Calculated properties

formula; space group; case; method; result
Zn3WN4; Pmn21; -; DFT (PBEsol); average volume per atom 12.1 Å³ per atom
corundum-type In2O3; R-3c; +1.5% shear strain between [1-100] and [0001]; r2SCAN meta-GGA; "mean distance to the closest neighbouring atom 2.126 Å; min. In–1NN distance 2.124 Å; longest In bond length in the first coordination shell 2.272 Å"